With rev-vdW-DF2, we obtain for the elementary step *HCOOH → *COOH + *H on Ir(111) in the presence of 1.9 adsorbed MeCp per nm² (A = 1.61 nm²) a dTS(C-H), breaking bond of 1.18 Å, an abs(ν_imag) at the TS, rigid slab of 62 cm⁻¹, a Q_ads^TS (Bader, net) of -0.47 e and a zero-point energy correction to the forward activation energy of -0.04 eV. With rev-vdW-DF2, we obtain for the decomposition of chemisorbed or physisorbed CH₂ to surface-bound CH and H on Al/Ru-terminated RuAl(110) a dTS(C-H), breaking bond of 1.40 Å, an abs(ν_imag) at the TS, rigid slab of 613 cm⁻¹, a Q_ads^TS (Bader, net) of -0.68 e and a zero-point energy correction to the forward activation energy of -0.11 eV. With rev-vdW-DF2, we obtain for the reaction Ru(CH2CHCHCH2)(CO)3* → Ru(CH2CHCHCH)(CO)3* + H* on Ru(0001) precovered with 7.5 CO per nm² (1.59 nm² cell) a dTS(C-H), breaking bond of 1.66 Å, an abs(ν_imag) at the TS, rigid slab of 701 cm⁻¹, a Q_ads^TS (Bader, net) of -0.81 e and a zero-point energy correction to the forward activation energy of -0.19 eV.